Simulation summary

formula  space group  case  theory  remark  result
LaYSc2O8  Cm  -  HSE06+BSE  doubtful  E_B of the lowest-lying direct exciton 1.245 eV; photon energy of the first optically allowed exciton resonance 3.989 eV
MnCo4Ga5(110) slab  #123  7.9 Å slab  r²SCAN  -  DOS within ~0.2 eV of E_F 0.485 states/eV per atom; spin polarisation in the vicinity of the Fermi level -23.33 %; maximum local spin moment 4.026 μ_B
Sr4Ca3Au2(010) slab  #12  4.1 Å slab  BEEF-vdW  doubtful: it includes the strain energy of another functional's geometry  surface energy γ 0.4 J m⁻²
KRb2Ag3O6  #10  -  r²SCAN  -  conduction-band effective mass 0.79 mₑ